Al3Ti in I4/mmm, free-standing 1.14 nm thick (112) film, D022 structure, 5 atomic layers
functional: PBEsol on rescaled r2SCAN geometries
remark: functionals differ widely on its moments
density of states at the Fermi level: 0.547 states/(eV atom)

amorphous In<sub>2</sub>O<sub>3</sub>, O atom (bonded to 3 In; 2.78 Å from the defect) at interstitial H (charge -1; as H on metal; nearest metals In at 1.8 Å, In at 2.0 Å, In at 3.1 Å, In at 3.4 Å and In at 3.4 Å)
functional: r2SCAN meta-GGA
remark: not checked against measurements; a learned potential made the glass; usually not the lowest form at this charge; includes a lasting rearrangement of the glass; without the cell's charged background, about 0.2 eV higher per unit of positive charge; with the core hole its sign may differ
O 1s binding energy shift in the initial-state approximation, relative to the O mean in the pristine film: -0.09 eV
O 1s binding energy shift without final-state effects, relative to the same atom in the absence of the defect: 0.21 eV

(0001) surface of β-Si<sub>3</sub>N<sub>4</sub> covered by 6.0 NH<sub>2</sub> and 6.0 NH per nm², reaction Hf-N-H* + SiH2I2 → Hf-N-SiH2I* + HI (next cycle's ligand exchange; following N-H* + HfCl4 → N-HfCl3* + HCl and then N-HfCl3* + NH3 → N-HfCl2(NH2)* + HCl and then N-HfCl2(NH2)* + NH3 → N-HfCl(NH2)2* + HCl and then N-HfCl(NH2)2* + NH3 → N-Hf(NH2)3* + HCl; the grafted Hf is bonded to one N and two NH2 of the surface), 1.50 nm² cell
functional: r2SCAN+rVV10
remark: not checked against measurements
adsorption energy of the reactant before it reacts (negative values mean binding): -1.96 eV
reaction energy with both reactants and products at infinite separation: -0.40 eV
reaction energy from separated reactants to adsorbed products, before desorption: -2.37 eV
energy cost of desorbing the gaseous product from the surface: 1.97 eV

SiOCH model surface of methylated a-SiO<sub>2</sub> (2.8 Si-CH<sub>3</sub>/nm², 1.4 OH/nm²), reaction Ru(chd)(CO)3 → Ru(chd)(CO)2* + CO (Ru(chd)(CO)3 = tricarbonyl(1,3-cyclohexadiene)ruthenium) at a full inhibitor layer of bis(dimethylamino)dimethylsilane (bound by SiMe2(NMe2)2 + H* → SiC4H12N* + C2H7N; 0.7 per nm²), 1.45 nm² cell, gas at 10 Pa
functional: transition-state theory on HSE06-D3(BJ)//r2SCAN+rVV10
remark: not checked against measurements; a spectator ligand has slipped on or left its metal; from a constrained structure, not a true saddle; one patch of a glass that a learned potential made; the constraint may raise the top; the slab may have a lower form; the true top may be higher; with estimated vibrations
log10 of the net rate per site in s⁻¹ at 150 °C, for this reaction in the absence of competing ones: -21.1
log10 of the net rate per site in s⁻¹ at 250 °C, for this reaction in the absence of competing ones: -17.4
log10 of the net rate per site in s⁻¹ at 350 °C, for this reaction in the absence of competing ones: -14.8

cobalt cluster (n = 2) on a bare GaN(10-10) substrate, lowest form found, unreacted with the surface
functional: GGA-PBEsol
remark: the same calculation in r2SCAN+rVV10 missed its lab check
binding energy per atom relative to isolated adatoms (positive = bound): 1.04 eV
reaction energy for cluster(N) → cluster(N−1) + isolated adatom, all adsorbed: 2.08 eV
energy per atom relative to the bulk metal: 1.95 eV
E<sub>b</sub>/n relative to isolated gas-phase atoms (positive = bound): 3.87 eV

reaction Ir(EtCp)(cod)* → Ir(cod)* + (EtCp)* on Ir(111) precovered with 0.6 (EtCp) per nm², 1.61 nm² cell, cod: 1,5-cyclooctadiene
functional: harmonic transition-state theory on rev-vdW-DF2
remark: this method missed its lab check on clean surfaces' barriers; a lower path, on which other bonds change too, may exist; the saddle is mainly another motion than the bond's breaking; may be too fast, as any rise to the separated fragments isn't counted
lg(k<sub>fwd</sub>/s⁻¹) at 200 °C: 0.9
lg(k<sub>fwd</sub>/s⁻¹) at 300 °C: 3.0
lg(k<sub>fwd</sub>/s⁻¹) at 400 °C: 4.6

gas-phase reaction AsH2(tBu) + HF → AsH(tBu)F + H2
functional: transition-state theory on PBE0-D3(BJ)
remark: not checked against measurements; the barrier from the reactants' complex may be much higher
log10(k′/s⁻¹), with k′ the pseudo-first-order rate constant at 100 Pa co-reactant and 200 °C: -18.5
log10(k′/s⁻¹), with k′ the pseudo-first-order rate constant at 100 Pa co-reactant and 300 °C: -14.7
log10(k′/s⁻¹), with k′ the pseudo-first-order rate constant at 100 Pa co-reactant and 400 °C: -12.1

oxidation of the Ge–Ge bond in the Ge model cluster GeH<sub>2</sub>(GeH<sub>3</sub>)-GeH<sub>3</sub> by aqueous H<sub>2</sub>O<sub>2</sub>, 3 further explicit waters, etchant at 1 mol/L, one-step oxidation
functional: ωB97M-V/SMD//B3LYP-D4
remark: this method missed its lab check; probably too high, as this functional overestimates saddles with a long O-O bond
Gibbs energy of the transition state relative to the separated reactants (2 Ge-O bonds form, Ge-Ge breaks, O-O breaks and 4 H transfers, 25 °C): 179.5 kJ/mol

protolysis reaction TiF<sub>4</sub>(g) + HN(CH<sub>3</sub>)<sub>2</sub>(g) → Ti(N(CH<sub>3</sub>)<sub>2</sub>)F<sub>3</sub>(g) + HF(g)
functional: r2SCAN-D4//ωB97X-D3(BJ)
remark: the same calculation in ωB97M-V missed its lab check on activation energies; the saddle lies below the separated products
enthalpy of the singlet transition state relative to the separated reactants at 298 K: 52.0 kJ mol⁻¹

Ti solute atom at the Σ3 (111) symmetric tilt grain boundary about [1-10] in fcc Al, one solute atom per 0.83 nm²
functional: GGA-PBEsol
remark: only its sign in r2SCAN was checked against measurements; may depend on the cell's size
effect of solute on work of separation, per solute atom, Rice-Wang (positive = cohesion-enhancing, negative = embrittling), without solute rearrangement to other surface sites: 0.56 eV

substitutional point defect B_N in an unsupported h-BN monolayer
functional: dielectric-dependent range-separated hybrid r2SCAN
preferred charge state when the Fermi level lies at the middle of the band gap: 0.00 e
highest stable charge state: 1 e
stable charge state, min.: -1 e

rutile TiO2 with 2 Gd for Ti and 1 O vacancy in 16 formula units, lowest arrangement found, stress-free, space group P1, the ideal rutile cell's axes a ≤ b
functional: r2SCAN+rVV10
remark: not checked against measurements; the rutile cell is partly reconstructed; the rutile cell can't hold a distortion that may lower it; undoped rutile TiO2 comes out much too soft; includes local shifts around the defects
average polar shift of Ti in the a direction: 0.050 Å
b component of the average Ti polar displacement: 0.045 Å
mean polar displacement Δ_Ti along c: 0.034 Å

gaseous MoCp(CO)2, name: dicarbonyl(cyclopentadienyl)molybdenum
functional: r2SCAN-D4//ωB97X-D3(BJ)
E<sub>el</sub>(quartet) − E<sub>el</sub>(doublet): 0.22 eV

gas-phase reaction Al(C2H5)2(CH3) → AlH(C2H5)(CH3) + C2H4
functional: ωB97M(2)//PBE0-D3(BJ)
remark: the same calculation in ωB97M-V missed its lab check
enthalpy of reaction at 298 K: 119.9 kJ mol⁻¹

fluorinated monoclinic HfO<sub>2</sub>(-111) at a coverage of 18.3 F nm⁻², one impact of a neutral 35 eV Ar atom, incident along the normal, aimed at a point 0.1 Å from the highest Hf atom, on a line that passes 0.54 Å from F 1.8 Å above the top and 0.10 Å from Hf at the top, slab at 0 K, at the moment of the greatest force on the projectile
functional: r2SCAN+rVV10 on r2SCAN geometries
remark: not checked against measurements; one trajectory, not a mean
system potential energy measured from that of the unperturbed target and the free projectile: 12.04 eV

β-Ga<sub>2</sub>O<sub>3</sub>:F (C2/m) with [F] = 3.2×10²¹ cm⁻³ (5.56% of the O sites), periodic array of neutral dopants, site beside 3 Ga (1 of them tetrahedral), at the undoped r2SCAN lattice, site symmetry m, no spin-orbit coupling
functional: r2SCAN meta-GGA
remark: not checked against measurements; another form is close in energy, and other methods may prefer it
electron Fermi energy referenced to the conduction band edge: 1.842 eV